With SOGGA, we obtain for Hg substituting for In (site 1 of 2) in Pd3InAs (P1) (1 in 6) (remark: doubtful: it includes the strain energy of another functional's geometry) a substitutional energy of 0.87 eV.
With DFT-r2SCAN, we obtain for Ti on the Sc site (TiSc) (8-fold site) in Ga₂ZnAgSc₄ (R-3m) (sublattice concentration 1/16) a substitutional energy of 0.57 eV.
Calculations on La substituting for Sr in Sr2PdAg (P4/mmm) (1 in 16) with MACE-MPA-0 (machine-learned potential) yield a substitutional energy of -0.41 eV.
Calculations on Cd on the Mg site (CdMg) in PdLaMg₂ (Cmcm) (sublattice concentration 1/12) with DFT-PBEsol yield a substitutional energy of -0.23 eV.
Calculations on W on the Mn site (WMn) in Heusler GaMnCo₂ (Fm-3m) (sublattice concentration 1/8) with DFT-PBEsol yield a substitutional energy of 0.17 eV.
Calculations on Se on the I site (SeI) in a sheet of SrHI (sublattice concentration 1/8) with DFT-r2SCAN yield a substitutional energy of 1.94 eV.
Calculations on Be on the Ni site (BeNi) (site 1 of 2) in alpha-MoNiO₄ (C2/m) (sublattice concentration 1/4) with OFR2 (remark: doubtful: it includes the strain energy of another functional's geometry) yield a substitutional energy of -2.72 eV.
With DFT-r2SCAN, we obtain for Ni substituting for Al in NiAs-type AlAs (P63/mmc) (1 in 18) a substitutional energy of 0.83 eV.
With PET-MAD-S 1.6 (machine-learned potential), we obtain for W on the Nb site (WNb) in Al₄RuNbTi₂ (Pmmm) (sublattice concentration 1/4) a substitutional energy of 0.53 eV.
With optPBE-vdW, we obtain for Mg substituting for Hf in Hf2S (P63/mmc) (1 in 16) (remark: doubtful: it includes the strain energy of another functional's geometry) a substitutional energy of 0.55 eV.
With DFT-PBEsol, we obtain for Sb on the Si site (SbSi) (site 4 of 8) in ordered Hf₀.₃₇₅Ti₀.₆₂₅Si (Pm) (sublattice concentration 1/16) a substitutional energy of 1.99 eV.
Calculations on Lu substituting for Y in Y2CoIn8 (Cmmm) (1 in 6) with AM05 (remark: doubtful: it includes the strain energy of another functional's geometry) yield a substitutional energy of 0.45 eV.
Calculations on Cd substituting for Al in Y3AlC3 (Pmma) (1 in 4) with DFT-PBEsol yield a substitutional energy of 0.63 eV.
Calculations on C on the O site (CO) in beta-PbO₂ (sublattice concentration 1/16) with SevenNet-0 (machine-learned potential) yield a substitutional energy of 6.07 eV.
With DFT-PBEsol, we obtain for In on the Zn site (InZn) (6-fold site) in Zn₂Ta (P6₃/mmc) (sublattice concentration 1/24) a substitutional energy of 0.57 eV.
With mBEEF, we obtain for Al on the Ga site (AlGa) (next to 4 As) in GaIn₂As₂Sb (Pmm2) (sublattice concentration 1/4) (remark: doubtful: it includes the strain energy of another functional's geometry) a substitutional energy of -0.50 eV.
Calculations on Ga on the Si site (Ga_Si) (next to 1 Mo, 5 Si, 2 V and 2 W) in ordered VW₀.₅Mo₀.₅Si₄ (P2/m) (sublattice concentration 1/16) with DFT-PBEsol yield a substitutional energy of 0.94 eV.
Calculations on Ta on the Hf site (TaHf) in HfY₂O₅ (C2/c) (sublattice concentration 1/4) with DFT-HSE06 yield a substitutional energy of 3.09 eV.
With DFT-PBEsol, we obtain for Y on the Pr site (YPr) in Ru₂PrP₂ (I4/mmm) (sublattice concentration 1/5) a substitutional energy of -0.16 eV.
With DFT-PBEsol, we obtain for Ta on the Mg site (TaMg) (4-fold site) in Mg₂SiO₄ (Cmc2₁) (sublattice concentration 1/12) a substitutional energy of 4.87 eV.
With DFT-HSE06, we obtain for Sn on the Si site (SnSi) in CdCu₂SiSe₄ (Pmn2₁) (sublattice concentration 1/4) (remark: doubtful: it includes the strain energy of another functional's geometry) a substitutional energy of 0.42 eV.
Calculations on In on the Ga site (InGa) (site 2 of 3) in Ga₄CuRh₃La₂ (P-4m2) (sublattice concentration 1/16) with SOGGA yield a substitutional energy of 0.61 eV.
With r2SCAN+D3(BJ)-ATM+SOC, we obtain for Si on the Sb site (SiSb) in CuHf₅Sb₃ (P6₃/mcm) (sublattice concentration 1/12) (remark: doubtful: it includes the strain energy of another functional's geometry) a substitutional energy of -0.16 eV.
With rev-vdW-DF2, we obtain for P substituting for Sb in Ga4GeSb2Te (I-42m) (1 in 10) (remark: doubtful: it includes the strain energy of another functional's geometry) a substitutional energy of -0.36 eV.
Calculations on Br on the Se site (BrSe) (next to 1 Ta and 2 W) in a sheet of WTaS₂Se₂ (sublattice concentration 1/12) with PET-OMAD-S (machine-learned potential) yield a substitutional energy of -0.01 eV.
With r2SCAN+D3(BJ), we obtain for Li on the Mg site (LiMg) (site 3 of 3) in AlPt₃Mg₂ (Cmmm) (sublattice concentration 1/12) (remark: doubtful: it includes the strain energy of another functional's geometry) a substitutional energy of 0.28 eV.
Calculations on Cd substituting for Cu in CuInTe2 (I-42d) (1 in 8) with SCAN+rVV10 (remark: doubtful: it includes the strain energy of another functional's geometry) yield a substitutional energy of 0.33 eV.
With DFT-r2SCAN, we obtain for Co on the Mg site (CoMg) in AlB2-type MgB₂ (sublattice concentration 1/8) a substitutional energy of 0.72 eV.
With PET-OMat-S (machine-learned potential), we obtain for In substituting for Zn (6-fold site) in SrZn5 (P6/mmm) (1 in 30) a substitutional energy of 0.33 eV.
With DFT-PBEsol, we obtain for Mg on the Zn site (MgZn) in Zn₂SiO₄ phase II (sublattice concentration 1/8) a substitutional energy of -2.72 eV.
Calculations on Ag on the In site (AgIn) in InPtMg₂Sr (I4mm) (sublattice concentration 1/5) with DFT-r2SCAN yield a substitutional energy of 0.31 eV.
Calculations on I on the Te site (ITe) in a sheet of GeTiTe₃ (sublattice concentration 1/24) with MACE-MPA-0 (machine-learned potential) yield a substitutional energy of 0.00 eV.